Calculated properties

| Formula | Symmetry | Case | Theory | Remark | Result |
|---|---|---|---|---|---|
| AlNbCSi | R3m, No. 160 | - | SevenNet-l3i5 (machine-learned potential) | doubtful: it relaxed to a cell whose proportions differ from the given one's by over 8% | C$_{44}$ 38.64 GPa; Hill-averaged Poisson ratio 0.363; aggregate compressional wave velocity V$_{P}$ 7.005 km s⁻¹; polycrystalline transverse sound velocity 3.249 km s⁻¹; Debye temperature Θ$_{D}$ from the average sound velocity 460.5 K |
| Bi$_{3}$SbSeTe$_{5}$ | Cm, No. 8 | - | HSE06@PBE | - | computed band gap 0.41 eV |
| ordered W$_{0.6}$Mo$_{0.4}$Si$_{2}$ | Fmmm, No. 69 | uniaxial [100] strain of +3% | PBEsol | - | computed band gap 0.00 eV |
| Sc2InN3 | I4/mmm | - | HSE06 | - | computed band gap 1.63 eV |